r2SCAN, from the elastic constants gives KAsO3 [P-1] a longitudinal sound velocity vl (polycrystalline average) of 3.47 km s⁻¹, a transverse elastic wave velocity vt of the polycrystalline material of 1.84 km s⁻¹ and a ΘD (elastic) of 229 K.
DFT (r2SCAN) predicts that LiThRh2 [P4/mmm] has a magnetic moment of 0.00 μ_B/atom.
r2SCAN+rVV10 gives AgCu2AsTe4 [I-42m] (remark: without scattering by electrons) a κph,a (300 K, r2SCAN BTE) of 2.77 W/(m K), a r2SCAN lattice thermal conductivity κL in the b direction at 300 K from the phonon Boltzmann equation of 2.77 W/(m K), a κL along c at 300 K (r2SCAN-BTE) of 1.95 W/(m K), an isotope-pure κph at T = 300 K, averaged over directions (BTE, r2SCAN) of 2.52 W/(m K) and a κL along the highest-κ direction at 300 K (r2SCAN, BTE) of 2.77 W/(m K).
DFT (r2SCAN) gives Y5Ag2Bi [I4/mcm] a shear elastic modulus of 22 GPa and a Young's modulus E of 59 GPa.